First-principles data

[vdW-DF-cx] tetragonal MgZnS2 (space group I-42d), +3% uniaxial strain along [110]: lowest optical phonon at the zone centre (negative if imaginary) = 90.58 cm⁻¹